Computed values

crystal & space group & case & method & remark & result \\
\hline
an extra Mo atom in amorphous GeSe2 & - & Fermi level at mid-gap & HSE06 on r2SCAN geometries & not checked against measurements; a learned potential made the glass; no lower charge was tried; the guest binds to a flaw of the glass in some cells & most stable charge state 0.00 e \\
dried amorphous SiO2, with strained, exposed Si and 1.4 free OH per nm² & - & reaction SiHCl3 → SiCl3* + H*, 1.45 nm² cell & optB88-vdW//r2SCAN+rVV10 & r2SCAN+rVV10 missed its lab check on barriers; one patch of a glass that a learned potential made; the slab has a lower form & Ea from the adsorbed state 0.80 eV; TS energy relative to separated reactants 0.07 eV \\
ligand dissociation Ru(CH3C(CH)C(CH2)CH3)(CO)3* → Ru(CO)3* + CH3C(CH)C(CH2)CH3* on the (10-11) facet of Ru & - & - & rev-vdW-DF2 & this method missed its lab check & activation energy (Ea) relative to the adsorbed reactant state 0.26 eV \\
wurtzite-type AlN with magnesium substituted on 25% and tantalum on 12.5% of the cation sites & - & Al30Mg12Ta6N48 SQS (one configuration), (0001) film strained biaxially by +3%, homogeneous +P to -P or reverse switching through the layered hexagonal structure & r2SCAN+rVV10 & this method missed its lab check; real films switch at far lower fields & intrinsic coercive field for forward switching, from the steepest slope of the energy path 6.6 MV/cm; intrinsic coercive field for backward switching, from the steepest slope of the energy path 5.5 MV/cm \\
amorphous InGaZnO_x (In/Ga/Zn molar ratio 3/2/1) & - & Ga atom (bonded to 4 O; 3.42 Å from the defect) at interstitial H (charge -1; as H on metal; nearest metals Zn at 1.8 Å, In at 1.9 Å, Ga at 2.9 Å, Zn at 3.1 Å and In at 3.1 Å) & HSE06 on r2SCAN geometries & such values missed their lab check; a learned potential made the glass; usually not the lowest form at this charge & ⁷¹Ga QCC (C_Q) -21.9 MHz \\
underdense amorphous InGaZnO4 of density 5.53 g/cm³ & - & O atom (bonded to 2 In and 1 Zn; 3.04 Å from the defect) at interstitial H (charge -1; as H on metal; nearest metals Zn at 1.7 Å, In at 1.9 Å, Zn at 3.0 Å, Ga at 3.3 Å and Ga at 3.5 Å) & HSE06 on r2SCAN geometries & such values missed their lab check; a learned potential made the glass; usually not the lowest form at this charge & C_Q (e²qQ/h) of ¹⁷O 4.03 MHz \\
a free-standing (110) film of 10 cation layers cut from rock salt (Fm-3m) MgO & - & in-plane lattice relaxed, with areas as cut, bare & one-shot HSE06 on r2SCAN+rVV10 orbitals and geometries & not checked against measurements; the k-mesh can miss a band edge & electron affinity E_vac − EC (bulk EC, avg. of both faces) -0.03 eV \\
TiI4 adsorbed on bare C54-TiSi2(001) & - & coverage 0.64 per nm², intact & optB88-vdW & partly dissociated, with a bond stretched by over 18%; the thin slab distorts; the surface is metastable, as it has a lower form & shortest interfacial Ti-Si bond, adsorbate Ti to substrate Si 2.50 Å \\
TiO2 in the rutile structure with Sn occupying 6 of the Ti sites in 8 formula units & - & SG Cm, 1 SQS cell, unstressed, ideal-rutile axes a ≤ b & PBEsol & not checked against measurements & cell parameter a 4.729 Å; length of lattice vector b 4.729 Å; unit cell parameter c 3.150 Å; volume per f.u. 35.22 Å^3; maximum lattice angle deviation from 90° 0.1 deg \\
an isolated pair of neutral K and Nb atoms & - & lowest electronic state found, spin-unrestricted & scalar-relativistic r2SCAN & - & net number of unpaired electrons at 2.2 Å 6; net number of unpaired electrons at 2.4 Å 6; net number of unpaired electrons at 2.6 Å 6 \\
amorphous Si2N2O with 1.7 NH2, 3.4 OH and 3.4 NH per nm² & - & SnCl4 adsorbed, 1.18 nm² cell, gas at 10 Pa & transition-state theory on rev-vdW-DF2//r2SCAN+rVV10 & not checked against measurements; one patch of a glass that a learned potential made; the slab has a lower form & log₁₀ of the equilibrium fractional surface coverage of the undissociated molecule at 250 °C, reactions excluded -4.8 \\
Si & Fd-3m, no. 227 & ordered alloy formed by replacing 1 out of every 16 Si atoms with Mg, Si15Mg (F-43m), uncharged cell, stretched in the [111] direction with all other strains free to relax & PBEsol & the structure may change to another form before the highest stress & true stress in tension at 2.5% strain 1.72 GPa; true stress in tension at 2.8% strain 2.06 GPa; true stress in tension at 3.1% strain 2.39 GPa; true stress in tension at 3.8% strain 3.11 GPa; true stress in tension at 5% strain 4.52 GPa; true stress in tension at 7.5% strain 7.28 GPa \\
a free-standing (100) film of 6 cation layers cut from monoclinic (P21/c) Hf0.5Zr0.5O2 & - & Hf and Zr in alternate planes, at -1.5% biaxial strain, bare & HSE06 on r2SCAN+rVV10 geometries & this method missed its lab check; the k-mesh can miss a band edge & ionization energy (IE) from the bulk VBM to the mean vacuum level of the two faces 8.52 eV \\
amorphous InGaZnO_x (In/Ga/Zn molar ratio 1/3/2) & - & Ga atom (bonded to 5 O at 1.81 to 2.04 Å), sample 7, generated by quenching, no defect introduced & r2SCAN & such values missed their lab check; a learned potential made the glass & ⁷¹Ga QCC (C_Q) -15.2 MHz; quadrupolar asymmetry parameter ηQ 0.32 \\
tantalum at the coincidence-lattice interface of ruthenium (0001) with the titanium-terminated (111) face of TiN & - & interfacial solute density of one atom per 1.01 nm², 16:13 surface cells in coincidence at 13.9°, TiN side strained by 0.3% and 0.3% & r2SCAN & this method missed its lab check; an idealized interface, with no sites tried inside the TiN; the conductor would break within itself first & Rice-Wang ΔW_sep per solute, solute retained on the cleaved TiN surface (< 0 embrittling) 2.99 eV; ΔW_sep (solute on the TiN fracture surface) 0.47 J m-2 \\
gaseous Se(CF3)2 & - & name: bis(trifluoromethyl)selenium & binary-encounter-Bethe (BEB) theory on Hartree-Fock orbitals with an ωB97M-V threshold & not checked against measurements & rate coefficient for ionization by electron impact (Maxwell–Boltzmann distribution, k_BT_e = 2 eV) 1.2e-16 m³/s; rate coefficient for ionization by electron impact (Maxwell–Boltzmann distribution, k_BT_e = 3 eV) 1.1e-15 m³/s; rate coefficient for ionization by electron impact (Maxwell–Boltzmann distribution, k_BT_e = 5 eV) 7.8e-15 m³/s; rate coefficient for ionization by electron impact (Maxwell–Boltzmann distribution, k_BT_e = 10 eV) 5e-14 m³/s \\
otherwise H-covered Si(001)-2×1, with one Sb atom just under the site & - & reaction Si2H6(g) → SiH3* + SiH3* (dissociative adsorption) at the two atoms of one dimer (bare Si and bare Si), 2.36 nm² cell & r2SCAN+rVV10 & - & Si-Si distance at the transition state (a bond that the reaction forms, shorter of two) 2.62 Å; Si-Si distance at the transition state (a bond that the reaction forms, longer of two) 2.83 Å; transition-state interatomic distance of the Si–Si bond broken in the reaction 2.48 Å; lower bound on ν_imag at the transition state 225 cm-1 \\
ferroelectric LiTaO3 & R3c, no. 161 & S replacing O (SO) & DD-RSH-CAM & - & dNN(S–O) at q = +4 1.58 Å; distance of the S atom from the lattice site, charge +4 1.47 Å; dNN(S–O) at q = +2 1.66 Å; distance of the S atom from the lattice site, charge +2 0.77 Å; dNN(S–Li) at q = 0 2.20 Å; distance of the S atom from the lattice site, charge 0 0.40 Å \\
gas-phase reaction CF3Cl → CF2Cl + F & - & - & CCSD(T)//PBE0-D3(BJ) & - & ΔH_diss(298 K) of the bond 509.7 kJ mol⁻¹ \\
gas-phase reaction [BeMe2]2 → 2 BeMe2 & - & - & PBE0-D3(BJ) & not checked against measurements & heat of dissociation at 298 K 83.3 kJ mol⁻¹; entropy of reaction, ΔS_rxn (T = 298 K, P = 1 bar) 155 J/(mol K) \\
beta-Ga2O3 & - & Ta replacing Ga (TaGa), direction-averaged, octahedral Ga position, defect charge +2, carrier scattering of phonons omitted & r2SCAN + T-matrix and Boltzmann transport & this method missed its lab check on dopants that give free carriers; the defect's scattering is probably a little low & κph (T = 300 K, n_def = 1 × 10¹⁷ cm⁻³) 18.7 W m⁻¹ K⁻¹; lattice thermal conductivity (LTC) with 1 × 10^18 defects/cm^3 at room temperature 18.6 W m⁻¹ K⁻¹; lattice thermal conductivity κl (300 K, 1e19 defects/cm³) 17.8 W m⁻¹ K⁻¹; lattice thermal conductivity at room temperature for a defect concentration of 1 × 10²⁰ cm⁻³ 13.7 W m⁻¹ K⁻¹; lattice thermal conductivity at room temperature for a defect concentration of 1 × 10²¹ cm⁻³ 7.13 W m⁻¹ K⁻¹ \\
the aqueous cleavage of the Si-O bond of Si(OH)3-OH by two HF & - & 3 further explicit waters, etchant at 1 mol/L, its parts already together, associative path & LC-ωPBE-D3(BJ)/SMD//B3LYP-D4 & this method missed its lab check & Gibbs free energy of the reactant complex relative to the separated reactants at 25 °C 27.2 kJ mol⁻¹; ΔG_TS1 referenced to the separate reactants (Si–F bond making and H transfer, T = 25 °C) 60.2 kJ mol⁻¹; relative Gibbs energy of intermediate 1 (adduct, 25 °C, separated reactants = 0) 34.8 kJ mol⁻¹; ΔG(separated reactants → TS2) at 25 °C with 3 H transfers in TS2 38.0 kJ mol⁻¹; ΔG of the second intermediate vs. separated reactants (adduct, 25 °C) 25.7 kJ mol⁻¹; Gibbs free energy change from the isolated reactants to transition state 3 (silicon–oxygen bond scission) at 25 °C 35.1 kJ mol⁻¹ \\
B3 (zinc blende) Al0.75Sc0.25N containing 18.8 at.% substitutional Be (cation-site basis) and 6.25% compensating V_N (N-site basis) & - & fully relaxed Al27Sc12Be9N45 supercell, one special quasi-random structure & r2SCAN+rVV10 & not checked against measurements & unit-cell parameter a 4.405 Å \\
N vacancy near the heterointerface of Al0.25Ga0.75N grown pseudomorphically on GaN(0001) & - & 1.0 Å inside Al0.25Ga0.75N, measured from interface 1 with the Ga-polar (0001) face of GaN, bonded to 4 Ga & HSE06 & one site in one model; this method missed its lab check & effective correlation energy U_eff at charge state +2 -0.09 eV; effective correlation energy U_eff at charge state +1 2.71 eV; effective correlation energy U_eff at charge state 0 0.06 eV \\